Computed values

| compound | case | method | remark | result |
|---|---|---|---|---|
| gas-phase reaction Mo(iPr-amd)3 + NH3 → Mo(NH2)(iPr-amd)2 + HiPr-amd | iPr-amd: N,N'-diisopropylacetamidinato | transition-state theory on ωB97M-V//PBE0-D3(BJ) | not checked against measurements; the saddle lies below the separated products; a ground state's spin is unsure; the barrier from the reactants' complex may be much higher | decadic logarithm of the rate per molecule (s⁻¹) at T = 200 °C with 100 Pa of the co-reactant -2.8; decadic logarithm of the rate per molecule (s⁻¹) at T = 300 °C with 100 Pa of the co-reactant -0.4; decadic logarithm of the rate per molecule (s⁻¹) at T = 400 °C with 100 Pa of the co-reactant 0.0 |
| the gas-phase reaction Zr(OtBu)4 + H2O → Zr(OH)(OtBu)3 + tBuOH | - | transition-state theory on PBE0-D3(BJ) | not checked against measurements; the saddle lies below the separated products; the reactants first form a complex; the barrier from the reactants' complex may be much higher | decadic logarithm of the rate per molecule (s⁻¹) at T = 200 °C with 100 Pa of the co-reactant 1.2; decadic logarithm of the rate per molecule (s⁻¹) at T = 300 °C with 100 Pa of the co-reactant 1.0; decadic logarithm of the rate per molecule (s⁻¹) at T = 400 °C with 100 Pa of the co-reactant 0.9 |
| gas-phase reaction Rh(iPr-amd)(chd) + NH3 → Rh(NH2)(chd) + HiPr-amd | chd: 1,3-cyclohexadiene, iPr-amd: N,N'-diisopropylacetamidinato | transition-state theory on ωB97M(2)//PBE0-D3(BJ) | not checked against measurements; the saddle lies below the separated products; the barrier from the reactants' complex may be much higher | decadic logarithm of the rate per molecule (s⁻¹) at T = 300 °C with 100 Pa of the co-reactant -1.5; decadic logarithm of the rate per molecule (s⁻¹) at T = 400 °C with 100 Pa of the co-reactant 0.2 |
| the gas-phase reaction La(OMe)3 + NH3 → La(NH2)(OMe)2 + MeOH | - | transition-state theory on PBE0-D3(BJ)//ωB97M-V | not checked against measurements; the saddle lies below the separated products; the reactants first form a complex; the barrier from the reactants' complex may be much higher | decadic logarithm of the rate per molecule (s⁻¹) at T = 200 °C with 100 Pa of the co-reactant -1.5; decadic logarithm of the rate per molecule (s⁻¹) at T = 300 °C with 100 Pa of the co-reactant 0.2; decadic logarithm of the rate per molecule (s⁻¹) at T = 400 °C with 100 Pa of the co-reactant 1.4 |